We ran r²SCAN+rVV10 on La$_{2}$OTe$_{2}$ in Ibam, no. 72 (remark: without LO-TO splitting) and found that its maximum zone-center phonon frequency (no LO-TO splitting) is 394 cm⁻¹.